amorphous Ga-Zn-O with Ga:Zn = 1:5, Zn atom (with a share of the trapped electrons; neighbours O at 1.92 and 2.15 Å; nearest metal Zn at 2.45 Å; 2.73 Å from the defect) at interstitial H (charge -1; as a hydroxyl; nearest metals Ga at 2.4 Å, Zn at 2.6 Å, Zn at 2.7 Å, Zn at 2.8 Å and Zn at 2.8 Å) by LAK on r²SCAN geometries (remark: such values missed their lab check; a learned potential made the glass; metals trap two of the electrons, and in HSE06 such forms are almost never as stable as charge +1; includes a lasting rearrangement of the glass; the sign means little, as η is near 1) -> nuclear quadrupole coupling constant C_Q of ⁶⁷Zn -38.8 MHz, quadrupole asymmetry parameter η 0.97
amorphous In-Zn oxide (In:Zn = 1:5), Zn atom (bonded to 4 O; 3.98 Å from the defect) at an O vacancy with one H 3.5 Å away (charge -1; as H on metal; the missing O was bonded to 1 In and 3 Zn; the metals nearest to the vacant site are In at 1.6 Å, Zn at 1.9 Å, Zn at 2.6 Å, Zn at 2.6 Å and Zn at 3.0 Å) by HSE06 on r²SCAN geometries (remark: such values missed their lab check; a learned potential made the glass; metals trap two of the electrons, and in HSE06 such forms are almost never as stable as charge +1; includes a lasting rearrangement of the glass) -> nuclear quadrupole coupling constant C_Q of ⁶⁷Zn 45.6 MHz